Simulation summary

With r2SCAN+rVV10, we obtain for the reaction GaCl3 → GaCl2* + Cl* at a full inhibitor layer of (dimethylamino)trimethylsilane (bound by SiMe3(NMe2) + H* → SiC3H9* + C2H7N; 2.5 per nm²) on amorphous HfO2 with 6.7 OH/nm² (A = 1.19 nm² per cell) (remark: one patch of a glass that a learned potential made) an atoms-in-molecules (AIM) charge of the reacting Hf atom at the transition state of 2.70 e, an atoms-in-molecules (AIM) charge of the reacting O atom at the transition state of -1.29 e, an atoms-in-molecules (AIM) charge of the reacting Ga atom at the transition state of 1.80 e and an atoms-in-molecules (AIM) charge of the reacting Cl atom at the transition state of -0.73 e.